Task: estimate the ωB97M-V//PBE0-D3(BJ) result for gaseous IrBr3 (remark: a ground state's spin is unsure).
Answer: singlet-state energy minus triplet-state energy 18.6 kJ/mol and energy of the quintet relative to the triplet 27.7 kJ/mol

Q: What does HISS give for a complex of carbon at the oxygen position and a hydrogen interstitial defect (C(O)–H(i)) in monoclinic HfO2 (No. 14) (oxygen site having 3 hafnium neighbours, mean distance 2.08 Å, excess of spin-up over spin-down worth 0 μB at charge +3 and 1 μB at charge +2, charge +3 relaxed to a metastable form) (remark: it has rearranged away from the named sites; one charge is never the lowest (negative U); the carrier changes its orbital on the way; one vibration describes it poorly; the host also self-traps holes; such barriers missed their lab check, and real ones can be far lower)?
A: The height of the crossing point above the initial-state minimum in the configuration coordinate diagram, hole capture at q = +2 is 0.20 eV.

Q: What does r2SCAN molecular dynamics give for one impact of a neutral 14.3 eV Xe atom on bare Pt(111) surface (45° off-normal incidence, aimed along a line 0.44 Å from one top-layer Pt atom and 1.89 Å from another, substrate temperature 0 K, depths relative to the highest substrate atom, negative above it) (remark: one trajectory, not a mean)?
A: The distance of the incident particle from the nearest target atom 1.3 fs into the simulation is 4.42 Å, the distance of the incident particle from the nearest target atom 16.5 fs into the simulation is 3.83 Å, the distance of the incident particle from the nearest target atom 30.6 fs into the simulation is 3.31 Å, the distance of the incident particle from the nearest target atom 44.8 fs into the simulation is 2.84 Å, the distance of the incident particle from the nearest target atom 59.1 fs into the simulation is 2.48 Å and the distance of the incident particle from the nearest target atom 74 fs into the simulation is 2.31 Å.

Task: estimate the r2SCAN+rVV10 result for adsorbed N2 on the distorted bare c-TaN(100) surface (non-dissociative adsorption, θ = 0.65 nm⁻²) (remark: the thin slab distorts; the surface is metastable, as it has a lower form).
Answer: net QTAIM charge of the adsorbate -0.94 e and change in work function on adsorption (ΔΦ) 0.32 eV

Q: What does PBEsol on HSE06 geometries give for a complex of a fluorine interstitial defect and a hydrogen interstitial defect (F(i)–H(i)) in GaInO4Zn (No. 10) (Ga and Zn ordered in rows, charge +1, spin 1/2, about C1 symmetry, nucleus: Zn with 4 O at 1.96 to 2.02 Å, 2.02 Å from the atom with the most spin) (remark: a lower, rearranged state exists)?
A: The eQV_zz/h (⁶⁷Zn) is 12.6 MHz and the atomic spin population (Voronoi partitioning) is 0.012 electrons.

Task: estimate the HSE06 result for a carbon dangling bond back-bonded to three silicon atoms near the interface of Al2O3 with the (0001) face of 4H-SiC (distance from interface 2 1.1 Å, within 4H-SiC, (000-1) C-face in contact with Al2O3) (remark: one site in one model).
Answer: total spin magnetic moment (q = +1) 0.00 μ_B, nearest-neighbour distance of the C atom (C–Si), q = +1 1.854 Å and IAO charge of the C atom, charge state +1 -0.60 e

Task: estimate the PBEsol result for NTi (No. 225) (pulled along [111] under a steady isostatic pressure of 8 GPa, otherwise free to deform, stress and strain zeroed after pressurization) (remark: not checked against measurements; in r2SCAN an instability sets in before the peak).
Answer: ideal tensile strength (first maximum of the true stress) 119.3 GPa and ε_eng at peak tensile stress 42.5 %

Q: What does LC-ωPBE-D3(BJ)/SMD//B3LYP-D4 give for the aqueous cleavage of the Si-O bond of Si(OH)2(O⁻)-OSiH3 (a cluster model of SiO2 in an alkali) by HF2⁻ (3 extra explicit H2O, [etchant] = 1 M, associative pathway) (remark: this method missed its lab check; continuum solvation is poor at so high a charge)?
A: The ΔG_RC relative to isolated reactants (T = 25 °C) is -31.1 kJ/mol, the ΔG‡(TS1) vs. separated reactants (Si–F formation, 25 °C) is 10.3 kJ/mol, the ΔG(INT) vs. separated reactants (adduct, 25 °C) is -7.0 kJ/mol, the Gibbs energy at 25 °C of the second transition state, where the silicon–oxygen bond breaks, referenced to infinitely separated reactants is 33.4 kJ/mol and the G_rel of the product complex (25 °C, reference: infinitely separated reactants) is -10.4 kJ/mol.